Within PET-OMat-S (machine-learned potential), CuSbTe (space group Pmn21) is found to have a lowest zone-centre optic mode frequency (negative when imaginary) of 56.97 cm-1.

Within HSE06, Ni2B (space group I4/mcm) (+2.4% uniaxial strain along [001], other dimensions held) is found to have a lowest zone-centre optic mode frequency (negative when imaginary) of 100.6 cm-1.

Within r²SCAN+D3(BJ), Sn₃S₅Se (space group No. 157) (under biaxial strain of -0.75% in the (0001) plane) is found to have a lowest zone-centre optic mode frequency (negative when imaginary) of 70.44 cm-1.

Within r²SCAN, CaSc2Cu3 (space group P4/mmm) is found to have a lowest zone-centre optic mode frequency (negative when imaginary) of 78.51 cm-1.

Within HSE06, SnGe (space group P-3m1) (at 1 GPa) is found to have a lowest zone-centre optic mode frequency (negative when imaginary) of 38.86 cm-1.

delta-Al₃Ni₂ was studied in HISS, where its lowest zone-centre optic mode frequency (negative when imaginary) equals 213.1 cm-1.

Within HSE06, the Ag-Zn-Al compound Ag₃Zn₂Al (space group No. 65) is found to have a lowest zone-centre optic mode frequency (negative when imaginary) of 36.45 cm-1.

Within r²SCAN, hafnium cobalt germanide (HfCoGe₂) (space group No. 129) (under biaxial strain of +3% in the (110) plane) is found to have a lowest zone-centre optic mode frequency (negative when imaginary) of 85.11 cm-1.

Within r²SCAN, Ca₂MgPAs (space group No. 36) is found to have a lowest zone-centre optic mode frequency (negative when imaginary) of 99.98 cm-1, a mean phonon thermal conductivity κph at a temperature of 300 K of 3.543 W/mK and a direction-averaged lattice contribution to the thermal conductivity at 300 K with every element isotopically pure of 3.580 W/mK.

Within PBEsol, Cr3SnGe2 (space group P6/mmm) is found to have a lowest zone-centre optic mode frequency (negative when imaginary) of 78.35 cm-1.

Within PBEsol, the W-Mo compound W₅Mo₄ (space group No. 139) is found to have a lowest zone-centre optic mode frequency (negative when imaginary) of 119.2 cm-1.

ordered Ta₀.₂₅Nb₀.₇₅S₂ (space group No. 160) was studied in r²SCAN+D3(BJ), where its lowest zone-centre optic mode frequency (negative when imaginary) equals 107.9 cm-1.